First-principles data

Q: What does transition-state theory on rev-vdW-DF2//r²SCAN+rVV10 give for trimethoxy(phenyl)silane adsorbed on methylated amorphous SiO2 (a model of SiOCH), with 2.8 Si-CH3 and 1.4 OH per nm² (1.45 nm² cell, gas at 10 Pa) (remark: not checked against measurements; one patch of a glass that a learned potential made; the slab may have a lower form)?
A: The common logarithm of the fraction of sites occupied by the intact molecule at equilibrium at 250 °C, disregarding reactions is -6.5.

Q: What does transition-state theory on r²SCAN+rVV10 give for MoCl5 adsorbed on a full inhibitor layer of trimethylamine (bound by NMe3 → C3H8N* + ½ H2; 3.4 per nm²), less one molecule per cell, on bare W(110) (1.48 nm² cell, gas at 10 Pa) (remark: not checked against measurements; with estimated vibrations)?
A: The common logarithm of the fraction of sites occupied by the intact molecule at equilibrium at 400 °C, disregarding reactions is 0.0.